The etch step (*Si)(*SiH)2SiH + H(g) → (*SiH)2SiH2 + *Si• (H• breaking the Si-Si back bond) on Si(110) with a single hydrogen atom chemisorbed on each first-layer silicon atom (computational cell spanning 1.25 nm² in the surface plane) was studied in r2SCAN+rVV10 (remark: its k-points omit Γ, so the gap may be too wide), where its highest occupied level of the slab relative to the vacuum level before reaction equals -5.31 eV and its lowest unoccupied orbital energy of the initial slab on the absolute vacuum scale equals -3.23 eV.